Crystal  Symmetry  Functional  Result
In2Ga2NSb3  Pmm2  PET-OMat-S (machine-learned potential)  volume 27.2 Å³/atom
Hf3S3Se2Te  P3m1  r2SCAN+D3(BJ)  lattice constant a 3.720 Å; lattice constant c 18.48 Å; density 6.875 g/cm³; mean distance to the nearest neighbour 2.620 Å; shortest distance from Se to its first shell of neighbours 2.659 Å; longest distance from Se to its first shell of neighbours 2.663 Å